{"compound": "RuB", "space_group": "P63/mmc", "method": "r2SCAN+SOC", "theoretical band gap [eV]": 0.00}
{"compound": "c-boron arsenide", "system": "Cd at the B position, site fraction 1/27", "method": "r²SCAN", "lattice constant a [Å]": 4.835, "mean distance from the doped site to its 4 nearest neighbours [Å]": 2.392, "change in volume per atom [%]": 3.097}
{"compound": "monoclinic TiAl2Cl8", "space_group": "C2/c, #15", "system": "neutral Ti-site vacancy, pure-element reservoirs, 44-atom supercell", "method": "SevenNet-l3i5+D3(BJ) (machine-learned potential)", "defect formation energy [eV]": 0.37}
{"compound": "hexagonal Bi2Ge3O9", "space_group": "P63/m, #176", "system": "Ga at the Ge position, site fraction 1/6", "method": "r2SCAN+D3(BJ)", "remark": "doubtful: it includes the strain energy of another functional's geometry", "substitution energy [eV]": 1.53}
{"compound": "tetragonal TiRu2NiSi2", "space_group": "P4mm, #99", "method": "PET-OMat-S (machine-learned potential)", "volume [Å³/atom]": 12.9}
{"compound": "rhombohedral neptunyl(VI) fluoride", "space_group": "R-3m, #166", "system": "2D sheet, 2L", "method": "rVV10", "remark": "doubtful: the gap is so narrow that the bands may be inverted", "hole mass (harmonic mean over directions) [m_e]": 7.640}
{"compound": "Ta5VSn2", "space_group": "P-4m2", "system": "Sb substituting for Sn, 1 in 8", "method": "r2SCAN+SOC", "remark": "doubtful: it includes the strain energy of another functional's geometry", "substitution energy [eV]": -0.41}
{"compound": "tetragonal VMn2Al5(100) surface", "space_group": "I4/mmm, #139", "system": "thickness t = 5.7 Å", "method": "GGA-PBEsol", "density of states within about 0.2 eV of the Fermi level [states/eV per atom]": 0.603, "spin polarisation near the Fermi level [%]": -14.23, "largest spin moment on one atom [μB]": 3.006}
{"compound": "monoclinic PbMnBr4", "space_group": "P2/m, #10", "system": "2D sheet, 3L", "method": "r2SCAN+D3(BJ)", "cleavage energy [J/m2]": 0.20}
{"compound": "trigonal Ru2Co", "space_group": "P-3m1, #164", "system": "Fe at the Ru position, site fraction 1/18", "method": "SevenNet-0 (machine-learned potential)", "substitution energy [eV]": 0.13}
{"compound": "Pd3Cu", "space_group": "Pm-3m", "system": "(311) surface, 11.5 Å film", "method": "r2SCAN+rVV10", "remark": "doubtful", "density of states within about 0.2 eV of the Fermi level [states/eV per atom]": 1.028}
{"compound": "TaCoTe5", "space_group": "Cmcm", "system": "sheet, 2 layers", "method": "r²SCAN", "work function [eV]": 5.02}
{"compound": "monoclinic Hf3PtSe8", "space_group": "C2/m, #12", "system": "neutral Se-site vacancy (site 3 of 4), pure-element reservoirs, 36-atom supercell", "method": "SOGGA", "remark": "doubtful: it includes the strain energy of another functional's geometry", "defect formation energy [eV]": 2.75}
{"compound": "orthorhombic Ga7BAs4Sb4", "space_group": "Amm2, #38", "system": "In at the Ga position (site 3 of 5), site fraction 1/14", "method": "r²SCAN", "substitution energy [eV]": 0.27}
{"compound": "trigonal HgGeSe", "space_group": "P3m1, #156", "system": "Ga at the Hg position, with 11.1% gallium", "method": "GGA-PBEsol", "density of states within about 0.4 eV of the Fermi level [states/eV per atom]": 0.257}
{"compound": "tetragonal Ti2MnRh2CoAl2", "space_group": "P-4m2, #115", "system": "Ni at the Co position, site fraction 1/4", "method": "LAK", "remark": "doubtful: the average over energy may be far from the value at the Fermi level itself, and can even change the other way", "density of states within about 0.4 eV of the Fermi level [states/eV per atom]": 0.327}
{"compound": "orthorhombic InGaAl3Sb5(010) surface", "space_group": "Imm2, #44", "system": "thickness t = 8.8 Å", "method": "PBEsol+D3(BJ)", "electron affinity [eV]": 4.07}
{"compound": "monoclinic In3Al2P4As(100) surface", "space_group": "C2, #5", "system": "thickness t = 13.6 Å", "method": "HSE", "remark": "doubtful: it includes the strain energy of another functional's geometry", "surface energy [J/m2]": 1.49}
{"compound": "D019 trinickel aluminide(0001) surface", "system": "thickness t = 8.1 Å", "method": "EAM (force field)", "surface energy [J/m2]": 1.96}
{"compound": "triclinic In7PAs4Sb2", "space_group": "P1, #1", "system": "neutral Sb-site vacancy (site 2 of 2), pure-element reservoirs, 28-atom supercell", "method": "rMS-RPBEl", "remark": "doubtful: it includes the strain energy of another functional's geometry", "defect formation energy [eV]": 1.98}
{"compound": "Nb4W3", "space_group": "R-3m", "system": "(0001) surface, 6.5 Å film", "method": "r²SCAN", "density of states within about 0.2 eV of the Fermi level [states/eV per atom]": 1.446}
{"compound": "HfTeH2", "space_group": "R3m", "system": "(11-20) surface, 5.3 Å film", "method": "HSE", "surface energy [J/m2]": 0.62}
{"compound": "tetragonal ScTiCu4Al2(110) surface", "space_group": "I41/amd, #141", "system": "thickness t = 8.6 Å", "method": "GGA-PBEsol", "surface energy [J/m2]": 1.87}
{"compound": "VAu", "space_group": "P21/m", "method": "GGA-PBEsol", "volume [Å³/atom]": 15.3}